First-principles data

LAK on r2SCAN geometries run on a-InGaZnO (In:Ga:Zn = 1:2:1), In atom (bonded to 6 O at 2.05 to 2.26 Å), defect-free, melt-quenched sample 1 (remark: such values missed their lab check, which had only other elements; a learned potential made the glass) finished: ¹¹⁵In quadrupole coupling C_Q (eQV_zz/h) = -205 MHz
HSE06 on r2SCAN geometries run on amorphous In-Zn oxide (In:Zn = 1:1), In atom (with a share of the trapped electrons; neighbours O at 2.21, 2.22, 2.24, 2.40 and 2.46 Å; nearest metal Zn at 3.02 Å; 2.93 Å from the defect) at interstitial H (charge -1; as a hydroxyl; nearest metals In at 2.6 Å, Zn at 2.6 Å, In at 2.6 Å, Zn at 2.7 Å and In at 2.9 Å) (remark: such values missed their lab check, which had only other elements; a learned potential made the glass; it may ionize in a larger cell; metals trap two of the electrons, and in HSE06 such forms are almost never as stable as charge +1) finished: ¹¹⁵In quadrupole coupling C_Q (eQV_zz/h) = 202 MHz, quadrupole asymmetry parameter η = 0.30
LAK on r2SCAN geometries run on indium gallium oxide (amorphous, 2 In per 1 Ga), In atom (bonded to 6 O at 2.08 to 2.31 Å), defect-free, melt-quenched sample 1 (remark: such values missed their lab check, which had only other elements; a learned potential made the glass) finished: ¹¹⁵In quadrupole coupling C_Q (eQV_zz/h) = -127 MHz
r2SCAN meta-GGA run on a-InGaZnO (In:Ga:Zn = 2:1:1), In atom (bonded to 5 O; to 6 O without the defect; 3.91 Å from the defect) at an O vacancy holding one H (charge +1; as H on metal; the missing O was bonded to 2 Ga and 1 Zn; nearest metals Ga at 1.9 Å, Zn at 1.9 Å, Ga at 2.4 Å, Ga at 2.4 Å and Ga at 3.4 Å) (remark: such values missed their lab check, which had only other elements; a learned potential made the glass) finished: ¹¹⁵In quadrupole coupling C_Q (eQV_zz/h) = 296 MHz, quadrupole asymmetry parameter η = 0.48
r2SCAN meta-GGA run on a-InGaZnO (In:Ga:Zn = 3:1:2), In atom (bonded to 6 O at 2.09 to 2.29 Å), defect-free, melt-quenched sample 1 (remark: such values missed their lab check, which had only other elements; a learned potential made the glass) finished: ¹¹⁵In quadrupole coupling C_Q (eQV_zz/h) = -151 MHz, quadrupole asymmetry parameter η = 0.44
r2SCAN meta-GGA run on amorphous InGaZnO4 of low density (4.75 g/cm³), In atom (bonded to 5 O at 2.00 to 2.27 Å), defect-free, quenched sample 5 (remark: such values missed their lab check, which had only other elements; a learned potential made the glass) finished: ¹¹⁵In quadrupole coupling C_Q (eQV_zz/h) = -317 MHz, quadrupole asymmetry parameter η = 0.06
r2SCAN meta-GGA run on indium zinc oxide (amorphous, 2 In per 1 Zn), In atom (bonded to 6 O at 2.14 to 2.33 Å), defect-free, melt-quenched sample 1 (remark: such values missed their lab check, which had only other elements; a learned potential made the glass) finished: ¹¹⁵In quadrupole coupling C_Q (eQV_zz/h) = -113 MHz, quadrupole asymmetry parameter η = 0.56
LAK on r2SCAN geometries run on a-InGaZnO (In:Ga:Zn = 4:1:1), In atom (bonded to 6 O; 3.54 Å from the defect) at interstitial H (charge +1; as a hydroxyl; nearest metals In at 2.4 Å, In at 2.8 Å, In at 2.8 Å, In at 2.9 Å and Ga at 3.0 Å) (remark: such values missed their lab check, which had only other elements; a learned potential made the glass) finished: ¹¹⁵In quadrupole coupling C_Q (eQV_zz/h) = 223 MHz
LAK on r2SCAN geometries run on a-InGaZnO (In:Ga:Zn = 3:2:1), In atom (bonded to 5 O and 1 H; to 5 O without the defect; 1.92 Å from the defect) at interstitial H (charge -1; as H on metal; nearest metals In at 1.9 Å, In at 1.9 Å, Zn at 2.7 Å, In at 3.2 Å and In at 3.3 Å) (remark: such values missed their lab check, which had only other elements; a learned potential made the glass; usually not the lowest form at this charge) finished: ¹¹⁵In quadrupole coupling C_Q (eQV_zz/h) = 189 MHz
HSE06 on r2SCAN geometries run on indium gallium oxide (amorphous, 3 In per 1 Ga), In atom (bonded to 6 O; 3.47 Å from the defect) at interstitial H (charge -1; as H on metal; nearest metals Ga at 1.7 Å, In at 1.7 Å, Ga at 2.6 Å, In at 2.9 Å and In at 3.4 Å) (remark: such values missed their lab check, which had only other elements; a learned potential made the glass; usually not the lowest form at this charge; includes a lasting rearrangement of the glass; the sign means little, as η is near 1) finished: ¹¹⁵In quadrupole coupling C_Q (eQV_zz/h) = 237 MHz
HSE06 on r2SCAN geometries run on a-InGaZnO (In:Ga:Zn = 1:1:2), In atom (bonded to 5 O; 2.76 Å from the defect) at interstitial H (charge +1; as a hydroxyl; nearest metals Zn at 2.2 Å, Zn at 2.5 Å, In at 2.6 Å, In at 2.8 Å and In at 2.8 Å) (remark: such values missed their lab check, which had only other elements; a learned potential made the glass) finished: ¹¹⁵In quadrupole coupling C_Q (eQV_zz/h) = -233 MHz
r2SCAN with semicore states run on a-InGaZnO (In:Ga:Zn = 1:3:2), In atom (bonded to 5 O at 2.06 to 2.23 Å), defect-free, melt-quenched sample 3 (remark: such values missed their lab check, which had only other elements; a learned potential made the glass; the sign means little, as η is near 1) finished: ¹¹⁵In quadrupole coupling C_Q (eQV_zz/h) = -272 MHz
r2SCAN meta-GGA run on a-InGaZnO (In:Ga:Zn = 5:1:3), In atom (bonded to 5 O and 1 H; to 6 O without the defect; 1.89 Å from the defect) at an O vacancy holding one H (charge -1; as H on metal; the missing O was bonded to 2 In, 1 Ga and 1 Zn; nearest metals In at 1.8 Å, In at 1.9 Å, In at 2.7 Å, In at 3.3 Å and Ga at 3.6 Å) (remark: such values missed their lab check, which had only other elements; a learned potential made the glass; it may ionize in a larger cell; metals trap two of the electrons, and in HSE06 such forms are almost never as stable as charge +1) finished: ¹¹⁵In quadrupole coupling C_Q (eQV_zz/h) = 185 MHz, quadrupole asymmetry parameter η = 0.65
LAK on r2SCAN geometries run on a-InGaZnO (In:Ga:Zn = 4:2:3), In atom (neighbours O at 2.12, 2.19, 2.21, 2.24 and 2.30 Å; H at 1.83 Å; nearest metal Ga at 3.14 Å; 1.83 Å from the defect) at interstitial H (charge -1; as H on metal; nearest metals In at 1.8 Å, In at 2.1 Å, Zn at 2.5 Å, Ga at 2.5 Å and Zn at 3.2 Å) (remark: such values missed their lab check, which had only other elements; a learned potential made the glass; usually not the lowest form at this charge) finished: ¹¹⁵In quadrupole coupling C_Q (eQV_zz/h) = -177 MHz, quadrupole asymmetry parameter η = 0.83
HSE06 on r2SCAN geometries run on indium gallium oxide (amorphous, 1 In per 5 Ga), In atom (bonded to 5 O; to 6 O without the defect; 3.24 Å from the defect) at interstitial H (charge +1; as a hydroxyl; nearest metals Ga at 2.3 Å, Ga at 2.4 Å, Ga at 2.5 Å, In at 3.1 Å and In at 3.2 Å) (remark: such values missed their lab check, which had only other elements; a learned potential made the glass) finished: ¹¹⁵In quadrupole coupling C_Q (eQV_zz/h) = 344 MHz
LAK on r2SCAN geometries run on amorphous In-Ga-Zn oxide (In:Ga:Zn = 2:2:1), In atom (bonded to 6 O at 2.08 to 2.35 Å), defect-free, quenched sample 2 (remark: such values missed their lab check, which had only other elements; a learned potential made the glass; the sign means little, as η is near 1) finished: ¹¹⁵In quadrupole coupling C_Q (eQV_zz/h) = -185 MHz
HSE06 on r2SCAN geometries run on a-InGaZnO (In:Ga:Zn = 2:1:2), In atom (bonded to 4 O; to 5 O without the defect; 2.42 Å from the defect) at an O vacancy (charge 0; the missing O was bonded to 3 In and 1 Ga; nearest metals Ga at 1.6 Å, In at 1.9 Å, In at 2.4 Å, In at 2.4 Å and Ga at 3.5 Å) (remark: such values missed their lab check, which had only other elements; a learned potential made the glass) finished: ¹¹⁵In quadrupole coupling C_Q (eQV_zz/h) = -254 MHz
r2SCAN meta-GGA run on In2O3 with an amorphous structure, In atom (bonded to 5 O at 2.08 to 2.20 Å), defect-free, melt-quenched sample 1 (remark: such values missed their lab check, which had only other elements; a learned potential made the glass) finished: ¹¹⁵In quadrupole coupling C_Q (eQV_zz/h) = 114 MHz, quadrupole asymmetry parameter η = 0.28
LAK on r2SCAN geometries run on indium zinc oxide (amorphous, 1 In per 3 Zn), In atom (bonded to 5 O; 2.03 Å from the defect) at an O vacancy (charge +2; the missing O was bonded to 3 In and 1 Zn; nearest metals In at 2.0 Å, In at 2.2 Å, In at 2.6 Å, Zn at 2.8 Å and Zn at 2.9 Å) (remark: such values missed their lab check, which had only other elements; a learned potential made the glass; includes a lasting rearrangement of the glass) finished: ¹¹⁵In quadrupole coupling C_Q (eQV_zz/h) = -312 MHz
r2SCAN meta-GGA run on a-InGaZnO (In:Ga:Zn = 3:1:1), In atom (bonded to 6 O at 2.14 to 2.50 Å), defect-free, melt-quenched sample 1 (remark: such values missed their lab check, which had only other elements; a learned potential made the glass; the sign means little, as η is near 1) finished: ¹¹⁵In quadrupole coupling C_Q (eQV_zz/h) = 200 MHz, quadrupole asymmetry parameter η = 0.95
r2SCAN meta-GGA run on a-InGaZnO (In:Ga:Zn = 2:3:1), In atom (bonded to 5 O; 3.70 Å from the defect) at interstitial H (charge +1; as a hydroxyl; nearest metals Ga at 2.4 Å, Ga at 2.5 Å, Ga at 2.8 Å, Ga at 2.8 Å and In at 3.2 Å) (remark: such values missed their lab check, which had only other elements; a learned potential made the glass) finished: ¹¹⁵In quadrupole coupling C_Q (eQV_zz/h) = -105 MHz, quadrupole asymmetry parameter η = 0.69
r2SCAN meta-GGA run on a-InGaZnO (In:Ga:Zn = 1:3:6), In atom (bonded to 5 O; 3.83 Å from the defect) at an O vacancy (charge 0; the missing O was bonded to 2 Ga and 1 Zn; nearest metals Ga at 1.3 Å, Ga at 1.3 Å, Zn at 3.0 Å, Zn at 3.0 Å and Zn at 3.5 Å) (remark: such values missed their lab check, which had only other elements; a learned potential made the glass; includes a lasting rearrangement of the glass) finished: ¹¹⁵In quadrupole coupling C_Q (eQV_zz/h) = 184 MHz, quadrupole asymmetry parameter η = 0.71
r2SCAN meta-GGA run on amorphous In-Ga oxide (In:Ga = 1:1), In atom (bonded to 6 O at 2.03 to 2.47 Å), defect-free, quenched sample 3 (remark: such values missed their lab check, which had only other elements; a learned potential made the glass) finished: ¹¹⁵In quadrupole coupling C_Q (eQV_zz/h) = 209 MHz, quadrupole asymmetry parameter η = 0.46